clean Cu(111), reaction Hf(OtBu)4 → Hf(OtBu)3* + OtBu* (Hf(OtBu)4 = tetrakis(tert-butoxo)hafnium) at a full inhibitor layer of ethanol (bound by EtOH → C2H5O* + ½ H2; 4.7 per nm²), 1.48 nm² cell by optB88-vdW//r2SCAN+rVV10 (remark: not checked against measurements; the inhibitors move aside, over an unknown barrier) => E_TS − E(separated reactants) 2.06 eV, E_TS − E_IS, with the adsorbed state as initial state (IS) 3.30 eV, ΔE_TS = E_TS(with inhibitor) − E_TS(without inhibitor), best site on each surface 2.82 eV, final-state energy with products adsorbed, relative to reactants at infinite separation 1.92 eV
amorphous Si3N4 with 4.3 NH2 and 4.3 NH per nm², reaction [C2H3O2]* + TiCl4 → Cl* + [C2H3O2]TiCl3 at a full inhibitor layer of acetic acid (bound by AcOH + NH2* → C2H3O2* + NH3; 4.3 per nm²), less one molecule per cell,, 1.16 nm² cell by optB88-vdW//r2SCAN+rVV10 (remark: not checked against measurements; its edge-sharing tetrahedra may be unusually reactive; one patch of a glass that a learned potential made; the slab has a lower form) => E_TS − E(separated reactants) 0.69 eV, E_TS − E_IS, with the adsorbed state as initial state (IS) 2.09 eV, final-state energy with products adsorbed, relative to reactants at infinite separation -0.54 eV, overall reaction energy, separated reactants to separated products 0.28 eV
bare Ru(0001), reaction RuO4 → RuO3* + O* at a full inhibitor layer of ethanethiol (bound by EtSH → C2H5S* + ½ H2; 6.3 per nm²), less one molecule per cell,, 1.57 nm² cell by r2SCAN+rVV10 (remark: not checked against measurements; an unconfirmed saddle; the inhibitors move aside, over an unknown barrier) => E_TS − E(separated reactants) -2.95 eV, E_TS − E_IS, with the adsorbed state as initial state (IS) 0.37 eV, ΔE_TS = E_TS(with inhibitor) − E_TS(without inhibitor), best site on each surface 2.32 eV
clean Mo(110), reaction SiH2(NEt2)2 → C8H21N2Si* + H* (by C-H scission; SiH2(NEt2)2 = bis(diethylamino)silane) at a full inhibitor layer of (dimethylamino)trimethylsilane (bound by SiMe3(NMe2) → SiC5H14N* + ½ H2; 2.0 per nm²), 1.54 nm² cell by rev-vdW-DF2//r2SCAN+rVV10 (remark: not checked against measurements; the inhibitors move aside, over an unknown barrier) => E_TS − E(separated reactants) 0.59 eV, E_TS − E_IS, with the adsorbed state as initial state (IS) 1.11 eV, ΔE_TS = E_TS(with inhibitor) − E_TS(without inhibitor), best site on each surface 3.17 eV, final-state energy with products adsorbed, relative to reactants at infinite separation -0.51 eV
amorphous TiO2, reaction Ti-O + HF → Ti-F + H-O of one molecule with one Ti-O bond, at one 1.88 Å bond picked for a low transition state, with the attacked Ti bonded to 6 O, and the leaving O to 3 Ti at angles of 94° and 131° to the bond by rev-vdW-DF2 on r2SCAN+rVV10 geometries (remark: barely checked against measurements; a learned potential made the glass; probably about 0.2 eV too low, to judge by coupled cluster on molecules; the search is unsure in glasses with a metal; the attacked bond doesn't fully break; a higher saddle may lie on the way) => transition-state energy relative to the gas-phase molecule and pristine glass 0.01 eV, barrier height from the molecule's lowest-energy configuration adjacent to the bond 0.27 eV
a-HfO2 with an OH site density of 6.7 sites/nm², reaction O-H* + HfI4 → O-HfI3* + HI at a full inhibitor layer of trimethoxy(propyl)silane (bound by Si(nPr)(OMe)3 + H* → SiC5H13O2* + CH4O; 2.5 per nm²), less one molecule per cell,, 1.19 nm² cell by r2SCAN+rVV10 (remark: not checked against measurements; from a constrained structure, not a true saddle; one patch of a glass that a learned potential made; the constraint may raise the top; the true top may be higher) => E_TS − E(separated reactants) -0.20 eV, E_TS − E_IS, with the adsorbed state as initial state (IS) 1.18 eV, ΔE_TS = E_TS(with inhibitor) − E_TS(without inhibitor), best site on each surface 1.94 eV
bare W(110), reaction HfI4 → HfI3* + I* at a full inhibitor layer of acetylacetone (enol) (bound by Hacac → C5H7O2* + ½ H2; 2.7 per nm²), less one molecule per cell,, 1.48 nm² cell by rev-vdW-DF2//r2SCAN+rVV10 (remark: not checked against measurements) => E_TS − E(separated reactants) -2.53 eV, E_TS − E_IS, with the adsorbed state as initial state (IS) 0.69 eV, ΔE_TS = E_TS(with inhibitor) − E_TS(without inhibitor), best site on each surface 2.17 eV, final-state energy with products adsorbed, relative to reactants at infinite separation -2.66 eV
methylated amorphous SiO2 with 2.8 Si-CH3/nm² and 1.4 OH/nm² (model of SiOCH), reaction C-H* + RuO4 → C-(RuO4·H)* at a full inhibitor layer of (dimethylamino)trimethylsilane (bound by SiMe3(NMe2) + H* → SiC3H9* + C2H7N; 0.7 per nm²), 1.45 nm² cell by optB88-vdW//r2SCAN+rVV10 (remark: not checked against measurements; one patch of a glass that a learned potential made; the slab may have a lower form) => E_TS − E(separated reactants) 0.70 eV, E_TS − E_IS, with the adsorbed state as initial state (IS) 1.40 eV, ΔE_TS = E_TS(with inhibitor) − E_TS(without inhibitor), best site on each surface 0.02 eV, final-state energy with products adsorbed, relative to reactants at infinite separation -0.75 eV
a-Al2O3 with an OH site density of 7.2 sites/nm², reaction O-H* + MoO2Br2 → O-MoOBr2(OH)*, 1.11 nm² cell by rev-vdW-DF2//r2SCAN+rVV10 (remark: r2SCAN+rVV10 missed its lab check on barriers; one patch of a glass that a learned potential made; the slab has a lower form) => E_TS − E(separated reactants) -0.54 eV
Y2Si2O7 with an amorphous structure, reaction Y-O + H2O → Y-OH + H-O of one molecule with one Y-O bond, at one 2.19 Å bond picked as typical, with the attacked Y bonded to 7 O, and the leaving O to 1 Si and 2 Y at angles of 108° and 141° to the bond by r2SCAN+rVV10 (remark: barely checked against measurements; a learned potential made the glass; other bonds change too; probably about 0.2 eV too low, to judge by coupled cluster on molecules; the search is unsure in glasses with a metal; the attacked bond doesn't fully break) => transition-state energy relative to the gas-phase molecule and pristine glass 0.61 eV, barrier height from the molecule's lowest-energy configuration adjacent to the bond 0.33 eV
hydrogenated amorphous silicon carbonitride (SiCN:H) with 39% H (modelled as Si36N22C28H54), reaction Si-N + HF → Si-F + H-N of one molecule with one Si-N bond, at one 1.77 Å bond picked for a low transition state, with the attacked Si bonded to 1 H and 3 N, and the leaving N to 1 H and 2 Si at angles of 114° and 126° to the bond by r2SCAN on r2SCAN+rVV10 geometries (remark: barely checked against measurements; the glass is a bond-switching model; probably about 0.2 eV too low, to judge by coupled cluster on molecules; the highest of 2 saddles) => transition-state energy relative to the gas-phase molecule and pristine glass -0.19 eV, barrier height from the molecule's lowest-energy configuration adjacent to the bond 0.42 eV